decomposition HCOOH* → HCO* + OH* at 1.7 (Cp) nm⁻² precoverage on Rh(211), periodic surface cell of 1.78 square nanometres; RPBE//rev-vdW-DF2 (remark: the search may have missed a lower arrangement of the layer; any barrier to entering the layer is left out); energy of the transition state relative to the gas-phase reactant 0.55 eV
tetragonal GeO2, B_O, μi = μi(pure element) for every species; HSE06 (remark: not checked against measurements); formation energy with Fermi level at valence band top (charge +3) -2.62 eV
Ga dangling bond back-bonded to three N atoms near the interface of SiO2 on the polar faces of Al0.25Ga0.75N, 0.6 Å into the Al0.25Ga0.75N from interface 1, the metal face, (0001), of Al0.25Ga0.75N against SiO2, total charge 0, reaction: among the atoms of Ga-Cl + H2O, a step that breaks Al-Cl and forms Al-O; r²SCAN (remark: one path at one site in one model; may include a change elsewhere in the stack; not checked against measurements); energy of the final state relative to the neutral passivated site alone and H2O in the gas -1.54 eV
gallium aluminum antimonide (GaAlSb2) (space group P-4m2), Ge_Al, atomically ordered alloy; DD-RSH-CAM + a hydrogenic model with r²SCAN's band mass (remark: spin-orbit coupling matters here, and is left out; not converged with the cell's size; this method missed its lab check); transition level above valence band (+1/0) 1.15 eV; transition level below conduction band (+1/0) 0.01 eV
bare Mo(110), surface Mo atom (bonded to 10 Mo, and to Cl and Al of the adsorbate; 0.1 Å above the adsorbate-free surface's top heavy atom) beside intact adsorbed AlMeCl2, coverage 0.89 per nm²; r²SCAN on r²SCAN+rVV10 geometries (remark: at best metastable, as a reacted form is lower); Bader charge of Mo (ground state) 0.17 e; Bader charge of Mo (with the core hole, counting its charge) -0.28 e
amorphous Ga-Zn mixed oxide with a molar Ga-to-Zn ratio of 5:1, Zn atom (bonded to 4 O; 3.48 Å from the defect) at interstitial H (charge +1; as a hydroxyl; nearest metals Ga at 2.4 Å, Ga at 2.4 Å, Ga at 2.8 Å, Ga at 3.0 Å and Ga at 3.1 Å); r²SCAN (remark: not checked against measurements; a learned potential made the glass; without the cell's charged background, about 0.2 eV higher per unit of positive charge; with the core hole its sign may differ); initial-state Zn 1s binding-energy shift (relative to its element's mean in the defect-free film) 0.13 eV; initial-state Zn 1s binding-energy shift (relative to the same atom without the defect) 0.44 eV
amorphous In-Zn mixed oxide with a molar In-to-Zn ratio of 1:1, In atom (bonded to 4 O; 3.68 Å from the defect) at an O vacancy (charge +2; the missing O was bonded to 3 In and 1 Zn; nearest metals Zn at 1.8 Å, In at 2.5 Å, In at 2.7 Å, In at 2.7 Å and Zn at 3.0 Å); r²SCAN (remark: not checked against measurements; a learned potential made the glass; includes a lasting rearrangement of the glass; without the cell's charged background, about 0.2 eV higher per unit of positive charge; with the core hole its sign may differ); initial-state In 1s binding-energy shift (relative to its element's mean in the defect-free film) -0.20 eV; initial-state In 1s binding-energy shift (relative to the same atom without the defect) -0.20 eV
C dangling bond on a top-layer C_Si antisite back-bonded to three C atoms near the polar-face SiO2/4H-SiC interface (model 4), 0.9 Å into the 4H-SiC from interface 1, the Si face, (0001), of 4H-SiC against SiO2, total charge 0, reaction: C-Cl + H2O → C-OH + HCl; r²SCAN+rVV10 (remark: one path at one site in one model; an end point may not be fully relaxed; not checked against measurements); reverse barrier 2.08 eV
a-Ta2O5, reaction Ta-O + H2S → Ta-SH + H-O of one molecule with one Ta-O bond, one bond chosen as representative, 2.02 Å long, coordination 6 O at the attacked Ta and 2 Ta at the leaving O, angle at that O 167°; r²SCAN on r²SCAN+rVV10 geometries (remark: barely checked against measurements; a learned potential made the glass; other bonds change too; probably about 0.2 eV too low, to judge by coupled cluster on molecules; the search is unsure in glasses with a metal; includes the molecule's move from another atom, where it may react more easily; the attacked bond doesn't fully break); activation barrier (from the molecule's lowest state beside the bond) 1.56 eV
SiO2-on-Si(001) system compressed by 1.5% along both in-plane axes, Si atom (bonded to 1 O at 1.62 Å and 3 Si at 2.30 to 2.31 Å; bonded to the added O; 7.4 Å into the Si from the interface) at interstitial O (charge 0; 8.1 Å into the Si from the interface) in a stack; HSE06 (remark: one small model of the interface); intrinsic-atomic-orbital (IAO) charge of Si (ground state) 0.55 e
3C-SiC (space group F-43m), C on Si's site next to N on C's site, 3C polytype, charge 0, C3v symmetry, atom: the defect's N, with 3 Si as neighbours; r²SCAN; on-site force constant (stiffest axis, with all other atoms held) 28.3 eV/Å²; on-site force constant (middle axis, with all other atoms held) 28.3 eV/Å²; on-site force constant (softest axis, with all other atoms held) 11.9 eV/Å²
reaction Hf(N(CH3)2)(NH2)(Cp)* → Hf(N(CH3)2)(Cp)* + NH2* on Hf/N-terminated HfN(100); optB88-vdW//rev-vdW-DF2 (remark: the same calculation in rev-vdW-DF2 missed its lab check); activation barrier from the adsorbed reactant 1.07 eV
niobium nitride (NbN) (space group P-6m2), Re impurity, rich limits from the elemental reference phases or the onset of spontaneous vacancy formation, neglecting secondary compound phases; optB86b-vdW on r²SCAN geometries (remark: not checked against measurements); equilibrium activation energy of diffusion as an interstitial, from its most stable site (Nb-rich) 10.92 eV; equilibrium activation energy of diffusion as an interstitial, from its most stable site (N-rich) 13.59 eV
indium aluminum arsenide (InAl3As4) (space group P-43m), H_As, atomically ordered alloy; DD-RSH-CAM (remark: a charge may not be stable); transition level above valence band (0/-1) 1.60 eV; transition level below conduction band (0/-1) 0.66 eV; transition level above valence band (-1/-2) 1.83 eV; transition level below conduction band (-1/-2) 0.42 eV
hydroxylated monoclinic HfO2(-111), with 2.3 terminal OH and 2.3 bridging OH per nm², band of the S-C stretch of CH2 bonded to C and S (one mode per cell) at the reacting site after the step OH* + EtSH → SEt* + H2O, 1.3 nm² cell; rev-vdW-DF2 (remark: such values missed their lab check in r2SCAN+rVV10; the product may have lower forms); harmonic wavenumber 642 cm-1
the third intermediate in the aqueous oxidation of the In-As bond of In(OH)2(H2O)-AsH2 (a cluster model of InAs) by H2O2, no further explicit waters, etchant at 1 mol/L, multistep oxidation; at this point: with the bond whole and a new group other than water on the metal after the oxidant has split; ωB97M-V/SMD//B3LYP-D4; In-As Wiberg bond order (bond to the leaving group) 0.42; intrinsic atomic orbital charge on the central In 1.49 e; intrinsic atomic orbital charge on the leaving As 0.71 e
wurtzite AlN, Pd_Al, charge -2, spin 1/2, about Cs symmetry, nucleus: Al with 4 N at 1.89 Å, 5.04 Å from the atom with the most spin; HSE06; quadrupole coupling eQVzz/h of ²⁷Al 0.13 MHz; net spin on the atom (in its Voronoi cell) 0.004 electrons; net s spin on the atom (in its PAW sphere) 0.001 electrons; net p spin on the atom (in its PAW sphere) 0.002 electrons
β-Si3N4(0001) with NH2 and NH coverages of 6.0 and 6.0 nm⁻², band of the N-H stretch of weakly hydrogen-bonded NH bonded to two Si (one mode per cell) at the reacting site after the step Ru(chd)(CO)3 → Ru(chd)(CO)2* + CO (chd = 1,3-cyclohexadiene), slab model with a cell area of 1.5 nm²; rev-vdW-DF2 (remark: not checked against measurements; the product may have lower forms); infrared intensity (per cell, field normal to the surface) 5.5 km/mol
SiH2Cl2 adsorbed on a bare InAs(110) slab, adsorbed as the whole molecule, 0.64 per square nanometre; RPBE-D3//r²SCAN+rVV10 (remark: the same calculation in r2SCAN+rVV10 missed its lab check; at best metastable, as a reacted form is lower in r2SCAN+rVV10); adsorption energy (negative if bound) -0.40 eV
rutile SnO2 (space group P4_2/mnm), nearest-neighbor N_O–V_O pair, q = +1, point group Cs, approximately C_2v; r²SCAN; mean distance from N to 2 Sn neighbours (for the defect's N) 1.979 Å; net spin moment 0 μB
A-type La2O3, Cr_La, charge -1, spin 2, about C1 symmetry, nucleus: La with 7 O at 2.34 to 2.77 Å, 4.03 Å from the atom with the most spin; DD-PBE0 on HSE06 geometries; net spin on the atom (in its Voronoi cell) 0.004 electrons
amorphous In-Zn oxide (In:Zn = 1:2), Zn atom (with a share of the trapped electrons; neighbours O at 1.95, 1.99 and 2.08 Å; nearest metal Zn at 2.48 Å; 1.68 Å from the defect) at an O vacancy (charge 0; the missing O was bonded to 4 Zn; nearest metals Zn at 1.6 Å, Zn at 1.7 Å, Zn at 1.8 Å, Zn at 2.4 Å and Zn at 3.4 Å); LAK on r²SCAN geometries (remark: such values missed their lab check; a learned potential made the glass; the sign means little, as η is near 1); quadrupole coupling C_Q of ⁶⁷Zn 16.8 MHz; field-gradient asymmetry η 0.97
zinc-blende GaAs (space group F-43m), Mg on Ga's site next to interstitial H, charge -1, spin 1/2, about Cs symmetry, nucleus: Ga with 4 As at 2.44 to 2.46 Å, 7.95 Å from the atom with the most spin; r²SCAN on HSE06 geometries (remark: this charge is never the stable one; not fully relaxed); net spin on the atom (in its Voronoi cell) 0.030 electrons
α-cristobalite SiO2(101) with 4.9 single silanols per nm², band of the Si-O stretch of OH bonded to Si (mixed with the bend of OH bonded to Si; motion of the slab's own bonds; the lower in wavenumber of 2 such; 2 modes per cell) at the reacting site after the step O-Hf(C5H5)(OH)2* + H2O → O-Hf(OH)3* + CpH (earlier: HfCp(NMe2)3 binds at O-H and loses NMe2 as HNMe2, then H2O replaces the grafted group's NMe2 with OH, releasing HNMe2 (twice)), 1.6 nm² cell; r²SCAN+rVV10 (remark: the product may have lower forms); mean length of the stretching bonds 1.626 Å; Cartesian force constant between the bond's two atoms (along the bond) 26.8 eV/Å²; share of the named motion in the band 55 %